When the (1 2 1) Gd3Pt4Zn4 surface (Immm, no. 71) is calculated with DFT (r2SCAN), the vacuum work function is 3.86 eV.
When the (3 1 1) rocksalt gallium monotelluride surface (Fm-3m, no. 225) is calculated with DFT (r2SCAN), the vacuum work function is 4.98 eV.
We ran r²SCAN+rVV10 on the (1 1 0) Zr8C2O surface (C2/m, no. 12) and found that its vacuum work function is 3.42 eV.
When the (1 0 0) La6Co2Ag surface (Immm, no. 71) (spin polarisation off) is calculated with DFT (r2SCAN), the vacuum work function is 2.69 eV.
We ran DFT (r2SCAN) on the (1 1 0) W3Si4 surface (I4/mmm, no. 139) and found that its vacuum work function is 4.42 eV.
We ran DFT (r2SCAN) on the (11-20) surface of ErCu4Be (R3m) and found that its vacuum work function is 3.81 eV.
We ran DFT (r2SCAN) on the (10-11) Hf3OsCu2 surface (P-3m1, no. 164) and found that its vacuum work function is 3.51 eV.
We ran DFT (r2SCAN) on the (10-12) surface of Ni2ZrGe (P63/mmc) and found that its vacuum work function is 3.99 eV.